Simulation summary

[DD-PBE0 on HSE06 geometries] hexagonal gallium mononitride, Ge_{Ga}–Fe_{Ga} pair, charge 0, spin 2, about C1 symmetry, nucleus: Ga with 4 N at 1.92 to 1.96 Å, 3.15 Å from the atom with the most spin, the lower in isotropic coupling's size of 2 such: e²qQ/h for ⁶⁹Ga = -8.91 MHz, spin density integrated over the atom's Voronoi cell = 0.009 electrons